Compound & Symmetry & Method & Remark & Highest Γ-point phonon frequency [1/cm] \\
\hline
La2Cr2CSi2 & I4/mmm & DFT-HSE06 & without LO-TO splitting & 507 \\
rhombohedral AsGaNi$_{2}$O$_{6}$ & R3 & DFT-PBEsol & without LO-TO splitting & 635 \\
AuInSe2 & I-42d & DFT-r2SCAN & without LO-TO splitting & 203 \\
orthorhombic La$_{3}$MgS & Pmmm & SevenNet-0 (machine-learned potential) & doubtful: it relaxed to a cell whose proportions differ from the given one's by over 8%; without LO-TO splitting & 244 \\
tetragonal Ir$_{8}$Zr & I4/mmm & MACE-MPA-0 (machine-learned potential) & without LO-TO splitting & 217 \\
triclinic C$_{10}$H$_{18}$Br$_{2}$N$_{4}$S$_{2}$Sn & P-1 & rVV10 & doubtful: the cell isn't fully relaxed; without LO-TO splitting & 3320 \\
monoclinic CuNiTiW & Pm & SevenNet-0 (machine-learned potential) & doubtful: it relaxed to a cell whose proportions differ from the given one's by over 8%; without LO-TO splitting & 266 \\
MgMn2C & R3m & SevenNet-0 (machine-learned potential) & without LO-TO splitting & 586 \\
L21 AlFe$_{2}$V & - & PET-OMat-S (machine-learned potential) & without LO-TO splitting & 377 \\
tetragonal CoIr$_{2}$W & I4/mmm & DFT-HSE06 & without LO-TO splitting & 265 \\
tetragonal AgIn$_{3}$Sb$_{2}$Te$_{2}$ & P-4m2 & PET-MAD-S 1.6 (machine-learned potential) & without LO-TO splitting & 179 \\
LaCuGe & P-6m2 & MACE-MPA-0 (machine-learned potential) & without LO-TO splitting & 180 \\
tetragonal CdS$_{5}$Sr$_{4}$ & I4/mmm & PET-OMat-S (machine-learned potential) & without LO-TO splitting & 306 \\
tetragonal MnRu$_{3}$W$_{2}$ & P4/mmm & PET-OMat-S (machine-learned potential) & not the ground state; without LO-TO splitting & 231 \\
tetragonal Co$_{2}$Ir$_{12}$Ni & I4/m & PET-OMat-S (machine-learned potential) & without LO-TO splitting & 213 \\
K3AsP2 & C2/c & DFT-PBEsol & without LO-TO splitting & 400 \\